First-principles data

| formula | space group | system | functional | remark | result |
|---|---|---|---|---|---|
| Li₃NbS₂Se₂ | Cmm2, No. 35 | - | PBEsol | - | formation enthalpy -1.05 eV per atom |
| Ta₃Ir₄Ag | P4/mmm, No. 123 | - | WC | doubtful: it includes the strain energy of another functional's geometry | formation enthalpy -0.34 eV per atom |
| PbNb₆S₁₆ | Amm2, No. 38 | at a pressure of 4 GPa | HSE06 | - | D(E) averaged from about 0.4 eV below to about 0.4 eV above EF 0.146 states/eV per atom |
| D023 MnPd3 | I4/mmm | -4.5% biaxial strain in the (001) plane, other dimensions held | SevenNet-0 (machine-learned potential) | - | total energy per atom referenced to zero strain 43.10 meV/atom; direction-averaged in-plane stress σip (positive for tension) -12.10 GPa |